Computed values

Calculations on tetragonal ordered Ga0.4Al0.6P [I-4m2] with M06 yield a theoretical smallest direct gap of 3.086 eV.
With optB86b-vdW, we obtain for orthorhombic K2TaNbO6 [Imm2] (under biaxial strain of +2% in the (010) plane, other dimensions fixed) a theoretical smallest direct gap of 2.352 eV.
Calculations on tetragonal In6AlSb7 [I-4m2] with revM11 (remark: doubtful: the k-mesh, or the interpolation on it, may be too coarse) yield a theoretical smallest direct gap of 6.234 eV.
With HSE06, we obtain for In2Ga3Sb5 [I-4m2] a theoretical smallest direct gap of 0.419 eV. In the lab, Ga0.6In0.4Sb (alloy, F-43m) shows a band gap of 0.4 eV (polycrystal, 300 K, electrical and optical).
Calculations on tetragonal CuAl2AsTe2 [I-4m2] with evGW0@r2SCAN yield a theoretical smallest direct gap of 1.545 eV.
Calculations on ilmenite-type lithium niobate [R-3] (+0.5% biaxial strain parallel to (0001)) with DD-RSH-CAM yield a theoretical smallest direct gap of 6.898 eV. In experiments on unstrained LiNbO3 (R3c), the smallest direct gap is 4.3 eV (single crystal, 298 K, direct transition).
Calculations on sinoite (disilicon dinitride oxide) (+1.5% biaxial strain parallel to (001)) with mBEEF yield a theoretical smallest direct gap of 5.685 eV.
With HSE06, we obtain for monoclinic ordered Hg0.5Cd0.5S [Cm] a theoretical smallest direct gap of 1.190 eV.
With GW (G₀W₀@r2SCAN), we obtain for PdMgF6 [R-3] (on the lattice of PdZnF6) a theoretical smallest direct gap of 5.517 eV.
With r²SCAN, we obtain for rhombohedral Ga2Al2BP5 [R3m] (+1.5% biaxial strain parallel to (10-10)) a theoretical smallest direct gap of 0.995 eV.
With LDA, we obtain for orthorhombic Ca2SnTe3 [Immm] (-2% [010] uniaxial strain) a theoretical smallest direct gap of 1.188 eV.
Calculations on monoclinic In2ZnZrN4 [Pm] with revTPSS yield a theoretical smallest direct gap of 0.564 eV.
With HSE06, we obtain for Na2LiS3 [Cm] a theoretical smallest direct gap of 2.987 eV.
With HSE06, we obtain for rhombohedral ordered Si0.5Ge0.25Sn0.25 [R3m] (+1.6% biaxial strain parallel to (0001)) a theoretical smallest direct gap of 0.387 eV.
With LDA, we obtain for zincblende Si0.5Ge0.5 a theoretical smallest direct gap of 1.713 eV.
With BLYP, we obtain for tetragonal yttrium oxytelluride [I4/mmm] (-1.6% biaxial strain parallel to (110)) a theoretical smallest direct gap of 2.390 eV.
Calculations on trigonal ZrPd2O6 [P-31m] with LDA yield a theoretical smallest direct gap of 1.152 eV.
With HSE06, we obtain for tetragonal RbZnP [P4/nmm] (at the lattice parameters of KZnP) a theoretical smallest direct gap of 0.816 eV.
Calculations on ScAg3As2O8 [C2/m] (at 6 GPa) with WC yield a theoretical smallest direct gap of 1.197 eV.
Calculations on beta-magnesium silicide with AK13 yield a theoretical smallest direct gap of 2.945 eV. When it is measured, the smallest direct gap is 2.1 eV (fluorite, Γ15 to Γ1 transition, from optical spectra).
With DSH, we obtain for triclinic YLu3S8 [P1] a theoretical smallest direct gap of 3.496 eV.
Calculations on CdZn3S3Se [R3m] with DD-RSH-CAM yield a theoretical smallest direct gap of 3.145 eV.
Calculations on Mg7S5SeTe [R3m] with B3LYP+SOC yield a theoretical smallest direct gap of 1.935 eV.
With DD-RSH-CAM, we obtain for tetragonal KLi2PS4 [I-42m] (at the lattice parameters of KLi2AsS4) a theoretical smallest direct gap of 4.771 eV.
With LDA, we obtain for trigonal NaGaS2 [P-3m1] a theoretical smallest direct gap of 1.819 eV.
With EV93, we obtain for RaAuTeF [P4/nmm] a theoretical smallest direct gap of 0.634 eV.
With ωB97X, we obtain for NaMgBN2 [I-4m2] (-2.25% uniaxial strain along [001]) a theoretical smallest direct gap of 8.551 eV.
Calculations on rhombohedral Ge7S5SeTe [R3m] with HSE06 yield a theoretical smallest direct gap of 0.486 eV.
With LDA, we obtain for monoclinic BaAg2SnS2Se2 [C2] (-1% biaxial strain parallel to (001)) (remark: doubtful: the gap is so narrow that the bands may be crossed or inverted) a theoretical smallest direct gap of 0.747 eV.
With HSE06, we obtain for LiNa2BN2 [I4/mmm] a theoretical smallest direct gap of 2.441 eV.
Calculations on monoclinic Mg2Sn2GeO8 [C2] with LDA yield a theoretical smallest direct gap of 2.632 eV.
With HSE06, we obtain for orthorhombic MgSe2 [Pnnm] a theoretical smallest direct gap of 2.216 eV.